- Fe4NdSb12 skutterudite: r2SCAN Nd 5d orbital occupancy per atom 2.3, mean energy of the filled neodymium 5d states measured from the Fermi level -3.14 eV, Fe 3d orbital occupancy per atom 7.1, mean energy of the filled iron 3d states measured from the Fermi level -1.76 eV, Sb 5s orbital occupancy per atom 1.7, mean energy of the filled antimony 5s states measured from the Fermi level -9.44 eV
- HfRhSn (space group F-43m): r2SCAN Sn 5p orbital occupancy per atom 3.0, mean energy of the filled tin 5p states measured from the Fermi level -2.47 eV
- AlB8Nb3 (space group No. 191): r2SCAN Nb 4d orbital occupancy per atom 4.1, mean energy of the filled niobium 4d states measured from the Fermi level -4.29 eV, Al 3p orbital occupancy per atom 1.4, mean energy of the filled aluminum 3p states measured from the Fermi level -8.69 eV, B 2p orbital occupancy per atom 2.6, mean energy of the filled boron 2p states measured from the Fermi level -5.98 eV
- As2GeSe3Y6 (space group No. 12): r2SCAN Y 4d orbital occupancy per atom 2.0, Ge 4s orbital occupancy per atom 1.3, mean energy of the filled germanium 4s states measured from the Fermi level -8.49 eV, Ge 4p orbital occupancy per atom 3.3, mean energy of the filled germanium 4p states measured from the Fermi level -1.99 eV, As 4s orbital occupancy per atom 1.5
- C12H14N2O4SZn (space group No. 2): r2SCAN+rVV10 C 2p orbital occupancy per atom 2.7, centroid of the occupied C 2p PDOS (E_VBM = 0) -5.21 eV, O 2p orbital occupancy per atom 5.0, centroid of the occupied O 2p PDOS (E_VBM = 0) -3.50 eV, S 3p orbital occupancy per atom 2.1, centroid of the occupied S 3p PDOS (E_VBM = 0) -5.04 eV
- B3Co7Dy2 (space group No. 191): r2SCAN Dy 5d orbital occupancy per atom 2.3, mean energy of the filled dysprosium 5d states measured from the Fermi level -2.92 eV, Co 3d orbital occupancy per atom 7.8, mean energy of the filled cobalt 3d states measured from the Fermi level -2.42 eV, B 2p orbital occupancy per atom 2.7, mean energy of the filled boron 2p states measured from the Fermi level -4.06 eV
- Cs4K3NaBr8 (space group R-3m): r2SCAN+rVV10 Cs 5p orbital occupancy per atom 6.0, centroid of the occupied Cs 5p PDOS (E_VBM = 0) -6.44 eV, K 3p orbital occupancy per atom 6.0, centroid of the occupied K 3p PDOS (E_VBM = 0) -11.40 eV, Br 4p orbital occupancy per atom 5.8, centroid of the occupied Br 4p PDOS (E_VBM = 0) -0.45 eV
- Cl9InTl3V2 (space group No. 12): r2SCAN+U+rVV10 V 3d orbital occupancy per atom 3.5, centroid of the occupied V 3d PDOS (E_VBM = 0) -1.90 eV, Cl 3p orbital occupancy per atom 5.5, centroid of the occupied Cl 3p PDOS (E_VBM = 0) -3.43 eV